| Formula | Case | Theory | Remark | Thermochemical threshold energy at 0 K [eV] |
|---|---|---|---|---|
| gas-phase dissociative ionization e⁻ + InH2(NHtBu) → InH2⁺ + NHtBu + 2 e⁻ | - | CCSD(T)//ωB97X-D3(BJ) | not checked against measurements | 9.80 |
| the gas-phase dissociative ionization e⁻ + Mo(EtCp)(NO) → Mo(EtCp) + NO⁺ + 2 e⁻ | - | PBE0-D3(BJ)//ωB97X-D3(BJ) | not checked against measurements; a ground state's spin is unsure | 13.17 |
| electron-induced dipolar dissociation of gaseous BOF into F⁻ and BO⁺ | - | ωB97M-V//ωB97X-D3(BJ) | not checked against measurements | 16.61 |
| the gas-phase dissociative ionization e⁻ + HfCp2F2 → HfCp2F + F⁺ + 2 e⁻ | - | PBE0-D3(BJ)//ωB97X-D3(BJ) | not checked against measurements | 23.51 |
| the gas-phase dissociative electron attachment e⁻ + Sn(NH2)2 → Sn(NH2)⁻ + NH2 | - | B2GP-PLYP-D3(BJ)//ωB97X-D3(BJ) | not checked against measurements | 2.70 |
| WO(NH<sub>2</sub>)<sub>2</sub>⁻ + O dissociation channel of electron attachment to an isolated WO<sub>2</sub>(NH<sub>2</sub>)<sub>2</sub> molecule | - | ωB97M-V//ωB97X-D3(BJ) | not checked against measurements | 6.51 |
| gas-phase dissociative electron attachment e⁻ + TaF4(OiPr) → TaF4 + OiPr⁻ | - | r2SCAN-D4//ωB97X-D3(BJ) | not checked against measurements | 2.97 |
| gas-phase dissociative ionization e⁻ + GeMe2(iPr) → GeMe(iPr) + CH3⁺ + 2 e⁻ | - | PBE0-D3(BJ)//ωB97X-D3(BJ) | not checked against measurements | 12.15 |
| the gas-phase dissociative electron attachment e⁻ + SiMeI2 → SiMeI + I⁻ | - | ωB97M-V//ωB97X-D3(BJ) | not checked against measurements | -1.17 |
| gas-phase dissociative ionization e⁻ + WCp2H2 → WCp2H + H⁺ + 2 e⁻ | - | r2SCAN-D4//ωB97X-D3(BJ) | not checked against measurements | 16.67 |
| the gas-phase dissociative electron attachment e⁻ + C2H5F → CH3CHF + H⁻ | parent molecule: fluoroethane | PBE0-D3(BJ)//ωB97X-D3(BJ) | not checked against measurements | 3.42 |
| electron-induced dipolar dissociation of gaseous SiCl<sub>4</sub> into Cl⁻ and SiCl<sub>3</sub>⁺ | - | ωB97M-V//ωB97X-D3(BJ) | not checked against measurements | 8.91 |